{"compound": "clean Si(001)-(2×1) with one subsurface C atom just below the reaction site", "system": "reaction Si2H6(g) → Si2H5* + H* (dissociative adsorption) at the two atoms of one dimer (bare Si and bare Si), 2.36 nm² cell", "method": "transition-state theory on HSE06-D3(BJ)//r²SCAN+rVV10", "remark": "r2SCAN+rVV10 missed its lab check on barriers", "log10 of the rate of crossing the barrier in s⁻¹ (from the gas at 1 Torr, per free site, 800 °C)": 4.2, "log10 of the rate of crossing the barrier in s⁻¹ (from the gas at 1 Torr, per free site, 1000 °C)": 3.9, "log10 of the rate constant of crossing the barrier in s⁻¹ (from the adsorbed state, 400 °C)": 10.4, "log10 of the rate constant of crossing the barrier in s⁻¹ (from the adsorbed state, 600 °C)": 10.7, "log10 of the rate constant of crossing the barrier in s⁻¹ (from the adsorbed state, 800 °C)": 10.9, "log10 of the rate constant of crossing the barrier in s⁻¹ (from the adsorbed state, 1000 °C)": 11.0}
{"compound": "otherwise H-covered Si(001) with a (2×1) reconstruction", "system": "reaction C2H4(g) → C2H4* (addition to dangling bonds; one C atom bonds to each site) at the two atoms of one dimer (bare Si and bare Si), 2.36 nm² cell", "method": "transition-state theory on HSE06-D3(BJ)//r²SCAN+rVV10 with a ωB97M-V cluster correction", "remark": "r2SCAN+rVV10 missed its lab check on barriers", "log10 of the rate of crossing the barrier in s⁻¹ (from the gas at 1 Torr, per free site, 400 °C)": 4.7, "log10 of the rate of crossing the barrier in s⁻¹ (from the gas at 1 Torr, per free site, 600 °C)": 4.1, "log10 of the rate of crossing the barrier in s⁻¹ (from the gas at 1 Torr, per free site, 800 °C)": 3.8, "log10 of the rate of crossing the barrier in s⁻¹ (from the gas at 1 Torr, per free site, 1000 °C)": 3.6, "log10 of the rate constant of crossing the barrier in s⁻¹ (from the adsorbed state, 400 °C)": 10.9, "log10 of the rate constant of crossing the barrier in s⁻¹ (from the adsorbed state, 600 °C)": 11.2}
{"compound": "amorphous SiO₂ with an areal fluorine density of 4.1 atoms/nm²", "system": "etch step (*O)2SiF2 + CHF3(g) → (*O)SiF3 + *OCHF2 (CHF3 breaking the Si-O back bond), at the Si that starts bonded to F at 1.56, F at 1.58, O at 1.60 and O at 1.61 Å, whose 1.61 Å bond breaks, 1.45 nm² cell", "method": "transition-state theory on rev-vdW-DF2//r²SCAN+rVV10", "remark": "r2SCAN+rVV10 missed its lab check on barriers; one patch of a glass that a learned potential made; one site of one small amorphous model; the surface is metastable, as it has a lower form", "log10 of the rate of crossing the barrier in s⁻¹ (from the gas at 1 Torr, per free site, 25 °C)": -35.6, "log10 of the rate of crossing the barrier in s⁻¹ (from the gas at 1 Torr, per free site, 250 °C)": -19.7, "log10 of the rate of crossing the barrier in s⁻¹ (from the gas at 1 Torr, per free site, 600 °C)": -11.0, "log10 of the rate constant of crossing the barrier in s⁻¹ (from the adsorbed state, 25 °C)": -29.5, "log10 of the rate constant of crossing the barrier in s⁻¹ (from the adsorbed state, 250 °C)": -11.9, "log10 of the rate constant of crossing the barrier in s⁻¹ (from the adsorbed state, 600 °C)": -2.5}
{"compound": "monolayer h-BN", "system": "reaction HfCl4 → HfCl3* + Cl* (dissociative adsorption), 1.35 nm² cell", "method": "transition-state theory on RPBE//r²SCAN+rVV10", "remark": "r2SCAN+rVV10 missed its lab check on barriers; the saddle may be that of another motion", "log10 of the rate of crossing the barrier in s⁻¹ (from the gas at 1 Torr, per free site, 100 °C)": -48.2, "log10 of the rate of crossing the barrier in s⁻¹ (from the gas at 1 Torr, per free site, 200 °C)": -38.0, "log10 of the rate of crossing the barrier in s⁻¹ (from the gas at 1 Torr, per free site, 300 °C)": -31.3, "log10 of the rate of crossing the barrier in s⁻¹ (from the gas at 1 Torr, per free site, 400 °C)": -26.6}
{"compound": "β-Si₃N₄(0001) terminated with 6.0 NH₂/nm² and 6.0 NH/nm²", "system": "etch step (*N)2(*NH)Si(NH2) + HF(g) → (*N)2SiF(NH2)···*NH2 (HF adding across the Si-N back bond (to *NH), with a neighbouring group of the surface as the proton's relay), 1.50 nm² cell", "method": "transition-state theory on RPBE//r²SCAN+rVV10", "remark": "r2SCAN+rVV10 missed its lab check on barriers", "log10 of the rate of crossing the barrier in s⁻¹ (from the gas at 1 Torr, per free site, 250 °C)": -9.9, "log10 of the rate of crossing the barrier in s⁻¹ (from the gas at 1 Torr, per free site, 600 °C)": -5.1, "log10 of the rate constant of crossing the barrier in s⁻¹ (from the adsorbed state, 25 °C)": -16.6, "log10 of the rate constant of crossing the barrier in s⁻¹ (from the adsorbed state, 250 °C)": -4.2, "log10 of the rate constant of crossing the barrier in s⁻¹ (from the adsorbed state, 600 °C)": 2.4}
{"compound": "H-terminated Ge(110)", "system": "reaction SiCl2(g) + H* → SiHCl2* (insertion in a surface bond) at a surface Ge atom, 1.36 nm² cell", "method": "transition-state theory on RPBE//r²SCAN+rVV10", "remark": "not checked against measurements", "log10 of the rate of crossing the barrier in s⁻¹ (from the gas at 1 Torr, per free site, 300 °C)": -5.2, "log10 of the rate of crossing the barrier in s⁻¹ (from the gas at 1 Torr, per free site, 400 °C)": -4.2, "log10 of the rate of crossing the barrier in s⁻¹ (from the gas at 1 Torr, per free site, 500 °C)": -3.4}
{"compound": "bare c(4×4)β-reconstructed GaAs(001) surface", "system": "reaction Si2H6(g) → SiH3* + SiH3* (dissociative adsorption) at the two atoms of one dimer (bare As and bare As), the dimer is the middle one of its block, 1.28 nm² cell", "method": "transition-state theory on r²SCAN+rVV10", "remark": "this method missed its lab check on barriers", "log10 of the rate of crossing the barrier in s⁻¹ (from the gas at 1 Torr, per free site, 400 °C)": -9.3, "log10 of the rate of crossing the barrier in s⁻¹ (from the gas at 1 Torr, per free site, 550 °C)": -7.1, "log10 of the rate of crossing the barrier in s⁻¹ (from the gas at 1 Torr, per free site, 700 °C)": -5.6, "log10 of the rate constant of crossing the barrier in s⁻¹ (from the adsorbed state, 400 °C)": -1.3, "log10 of the rate constant of crossing the barrier in s⁻¹ (from the adsorbed state, 550 °C)": 1.1, "log10 of the rate constant of crossing the barrier in s⁻¹ (from the adsorbed state, 700 °C)": 2.8}
{"compound": "Si(001)-2×1 with H termination", "system": "reaction GeH3SiH3(g) + H* → GeH3* + SiH4(g) (exchange with a surface group; the molecule's Ge atom gives one of its own H atoms to the leaving group, and takes the surface's) at a surface Ge atom next to Ge, 2.36 nm² cell", "method": "transition-state theory on RPBE//r²SCAN+rVV10", "remark": "not checked against measurements", "log10 of the rate of crossing the barrier in s⁻¹ (from the gas at 1 Torr, per free site, 400 °C)": -9.8, "log10 of the rate of crossing the barrier in s⁻¹ (from the gas at 1 Torr, per free site, 600 °C)": -6.8, "log10 of the rate of crossing the barrier in s⁻¹ (from the gas at 1 Torr, per free site, 800 °C)": -5.0, "log10 of the rate of crossing the barrier in s⁻¹ (from the gas at 1 Torr, per free site, 1000 °C)": -3.6}
{"compound": "bare Cu(111) facet", "system": "reaction B2H6 → H* + B2H5* (dissociative adsorption), 0.88 nm² cell", "method": "transition-state theory on rev-vdW-DF2//r²SCAN+rVV10", "remark": "r2SCAN+rVV10 missed its lab check on barriers", "log10 of the rate of crossing the barrier in s⁻¹ (from the gas at 1 Torr, per free site, 100 °C)": -1.7, "log10 of the rate of crossing the barrier in s⁻¹ (from the gas at 1 Torr, per free site, 200 °C)": -0.9, "log10 of the rate of crossing the barrier in s⁻¹ (from the gas at 1 Torr, per free site, 300 °C)": -0.3, "log10 of the rate of crossing the barrier in s⁻¹ (from the gas at 1 Torr, per free site, 400 °C)": 0.1, "log10 of the rate constant of crossing the barrier in s⁻¹ (from the adsorbed state, 100 °C)": 7.3}
{"compound": "AlN(101̄0) with coadsorbed NH₂ (one on each surface Al) and H (one on each surface N)", "system": "etch step *Al + *NH2 + HF(g) → *Al-F + NH3(g) (HF turning NH2 into NH3), 0.93 nm² cell", "method": "transition-state theory on HSE06-D3(BJ)//r²SCAN+rVV10", "remark": "not checked against measurements; a higher saddle may lie on the way; the saddle covers only a later part of the step", "log10 of the rate of crossing the barrier in s⁻¹ (from the gas at 1 Torr, per free site, 250 °C)": 5.0, "log10 of the rate of crossing the barrier in s⁻¹ (from the gas at 1 Torr, per free site, 600 °C)": 3.8, "log10 of the rate constant of crossing the barrier in s⁻¹ (from the start of the path, 25 °C)": 1.8, "log10 of the rate constant of crossing the barrier in s⁻¹ (from the start of the path, 250 °C)": 6.5, "log10 of the rate constant of crossing the barrier in s⁻¹ (from the start of the path, 600 °C)": 9.0}
{"compound": "bare monoclinic ZrO2(-111)", "system": "etch step CH2F2(g) → CH2F (on 1 O) + F (on 1 Zr) (CH2F2 breaking its C-F bond), 1.33 nm² cell", "method": "transition-state theory on RPBE//r²SCAN+rVV10", "remark": "not checked against measurements", "log10 of the rate of crossing the barrier in s⁻¹ (from the gas at 1 Torr, per free site, 25 °C)": -23.9, "log10 of the rate of crossing the barrier in s⁻¹ (from the gas at 1 Torr, per free site, 250 °C)": -13.1, "log10 of the rate of crossing the barrier in s⁻¹ (from the gas at 1 Torr, per free site, 600 °C)": -7.0}
{"compound": "hydroxylated hexagonal La₂O₃(0001) at a coverage of 10.0 OH per nm²", "system": "reaction O-HfCl3* + H2O → O-HfCl2(OH)* + HCl (co-reactant's ligand exchange; following O-H* + HfCl4 → O-HfCl3* + HCl; the grafted Hf is bonded to one O and two OH of the surface), 1.20 nm² cell", "method": "transition-state theory on RPBE//r²SCAN+rVV10", "remark": "r2SCAN+rVV10 missed its lab check on barriers; a higher saddle may lie on the way; a lower path may exist; the barrier may be largely the molecule's release from another site", "log10 of the rate of crossing the barrier in s⁻¹ (from the gas at 1 Torr, per free site, 200 °C)": -9.2, "log10 of the rate of crossing the barrier in s⁻¹ (from the gas at 1 Torr, per free site, 300 °C)": -7.4, "log10 of the rate of crossing the barrier in s⁻¹ (from the gas at 1 Torr, per free site, 400 °C)": -6.1, "log10 of the rate constant of crossing the barrier in s⁻¹ (from the adsorbed state, 100 °C)": -5.6, "log10 of the rate constant of crossing the barrier in s⁻¹ (from the adsorbed state, 200 °C)": -1.8, "log10 of the rate constant of crossing the barrier in s⁻¹ (from the adsorbed state, 300 °C)": 0.6}